First-principles data

When an In atom (bonded to 6 O; 3.51 Å from the defect) at an O vacancy holding two H (charge 0; as two H on metals; the missing O was bonded to 3 Ga; nearest metals Ga at 2.0 Å, Ga at 2.1 Å, Ga at 2.5 Å, Ga at 3.4 Å and In at 3.5 Å) in a-In-Ga-O (cation ratio In:Ga = 1:5) is calculated with DFT (r2SCAN) (remark: not checked against measurements; a learned potential made the glass; with the core hole its sign may differ), the In 1s XPS binding energy shift (initial-state approximation) referenced to the mean of all In sites in the defect-free film is 0.17 eV and the initial-state ΔBE(In 1s) vs. the same atom without the defect is -0.08 eV.
When the gas-phase silylation reaction GeCl4 + Si2Cl6 → GeCl3SiCl3 + SiCl4 is calculated with ωB97X-D3(BJ), the entropy of reaction at 298 K and 1 bar is 4.8 J/(mol K) and the reaction zero-point energy change ΔE_ZPE is 0.3 kJ/mol.
We ran RPBE//r2SCAN+rVV10 on the ligand transfer Cl* + HI → I* + HCl, which hands I to a top Cu atom (originally bonded to 3 Cl) on CuCl(110) (1.60 nm² cell) (remark: not checked against measurements; includes a rearrangement after desorption; the whole slab distorted, so it may not be the real surface) and found that its desorption energy (E_des) of the gas-phase product is -0.60 eV.
When the gas-phase oxidative addition Ir(MeCp) + SiHCl3 → IrH(SiCl3)(MeCp) is calculated with ωB97M-V//ωB97X-D3(BJ) (remark: this method missed its lab check on transition metals' reaction enthalpies; strong spin-orbit coupling is left out; an atom bridges the metal and another atom in the product), the ΔH_rxn at 298 K is -360.6 kJ/mol, the reaction Gibbs energy Δ_rG at 100 °C and 1 bar is -288.3 kJ/mol, the reaction Gibbs energy Δ_rG at 200 °C and 1 bar is -268.1 kJ/mol, the reaction Gibbs energy Δ_rG at 300 °C and 1 bar is -247.8 kJ/mol and the reaction Gibbs energy Δ_rG at 400 °C and 1 bar is -227.6 kJ/mol.
When phosphorus trapped by the silicon vacancy in NbSi2 (niobium disilicide) (P6_222) (P next to 5 Nb and 7 Si, including the vacancy's formation, P taken from P2 gas, removed Si referred to the pure element) is calculated with r2SCAN+rVV10 on rescaled r2SCAN geometries (remark: not checked against measurements), the solution energy E_sol excluding zero-point energy is -1.26 eV and the solution energy including r2SCAN zero-point energy is -1.24 eV.
We ran r2SCAN on HSE06 geometries on a defect pair of calcium substituting for yttrium and a hydrogen interstitial in cubic yttrium oxide (charge -1, spin 1/2, on the Y site with 6 O at a mean 2.28 Å, about C1 symmetry, nucleus: Ca with 6 O at 2.36 to 2.38 Å, part of the defect, 4.15 Å from the atom with the most spin) (remark: this charge is never the stable one) and found that its calcium-43 NQCC is -3.74 MHz and its ∫(ρ↑ − ρ↓) dV over the atom's Voronoi cell is 0.004 electrons.
When W (tungsten) (Pm-3n) (A15 structure, in shear on (011) along [100], other stresses relaxed) is calculated with DFT (r2SCAN), the strain normal to the shear plane at 21% shear strain is 1.1 %, the strain normal to the shear plane at 24.5% shear strain is 1.4 %, the strain normal to the shear plane at 25.8% shear strain is 1.7 %, the strain normal to the shear plane at 28% shear strain is 2.0 % and the strain normal to the shear plane at 31.5% shear strain is 2.9 %.
When the etch step (*O)SiF3 + HCl(g) → *OH + SiClF3(g) (HCl breaking the last Si-O back bond; once the site has reacted with 2 HF) on amorphous SiO2 with 4.1 F per nm² (at the Si that starts bonded to F at 1.56, F at 1.57, F at 1.57 and O at 1.60 Å, whose 1.60 Å bond breaks, 1.45 nm² cell) is calculated with transition-state theory on RPBE//r2SCAN+rVV10 (remark: r2SCAN+rVV10 missed its lab check on barriers; one patch of a glass that a learned potential made; one site of one small amorphous model; the surface is metastable, as it has a lower form), the log10 of the forward rate per vacant site (s⁻¹) from the gas at a reactant partial pressure of 1 Torr and 25 °C is -30.8, the log10 of the forward rate per vacant site (s⁻¹) from the gas at a reactant partial pressure of 1 Torr and 250 °C is -16.8 and the log10 of the forward rate per vacant site (s⁻¹) from the gas at a reactant partial pressure of 1 Torr and 600 °C is -9.2.
We ran HSE06 on r2SCAN geometries on a Zn atom (bonded to 4 O; to 5 O without the defect; 3.84 Å from the defect) at an O vacancy (charge +2; the missing O was bonded to 2 In and 2 Zn; nearest metals Zn at 1.7 Å, In at 2.2 Å, In at 2.3 Å, Zn at 2.9 Å and Zn at 3.2 Å) in a-In-Zn-O (cation ratio In:Zn = 1:2) (remark: such values missed their lab check; a learned potential made the glass) and found that its C_Q (e²qQ/h) of ⁶⁷Zn is 25.6 MHz.
When gaseous As(SMe)3 (name: tris(methanethiolato)arsine) is calculated with ωB97M-V without VV10//ωB97X-D3(BJ), the net dipole moment is 0.75 D.
We ran DFT (r2SCAN) on a potassium interstitial in ceria (CeO2) and found that its nearest-neighbor K-O distance (charge state 0) is 2.44 angstrom.
When the surface step Al(C2H5)3I* + Cu* → Al(C2H5)2I* + Cu(C2H5)* on the Al/Cu-terminated (001) surface of η2-CuAl, indexed with axes b < c < a is calculated with r2SCAN+rVV10//rev-vdW-DF2 (remark: the same calculation in rev-vdW-DF2 missed its lab check; the path's real top is probably higher; only an estimate, as no saddle converged), the E_a relative to separately adsorbed reactants is 0.67 eV.